First-principles data

optB88-vdW//rev-vdW-DF2 predicts that the reaction Mo(CH2CHCH2)Cp(CO)2* → Mo(CH2CHCH)Cp(CO)2* + H* on Mo(110) precovered with 1.1 (Cp) per nm² (1.75 nm² cell) (remark: the same calculation in rev-vdW-DF2 missed its lab check on clean surfaces' barriers; it may split as it lands) has an activation barrier relative to the adsorbed reactant of 0.64 eV.
rev-vdW-DF2 predicts that the reaction CH3I* → CH3* + I* on Ru(0001) (remark: this method missed its lab check) has an activation barrier relative to the adsorbed reactant of 0.33 eV and an apparent activation energy relative to the gas-phase reactant of -0.96 eV.
optB88-vdW//rev-vdW-DF2 gives the reaction Rh(MeCp)(chd)* → Rh(MeCp)* + chd* on Rh(111) (chd: 1,3-cyclohexadiene) (remark: the same calculation in rev-vdW-DF2 missed its lab check; the saddle is mainly another motion than the bond's breaking) an activation barrier relative to the adsorbed reactant of 0.94 eV and an apparent activation energy relative to the gas-phase reactant of -0.43 eV.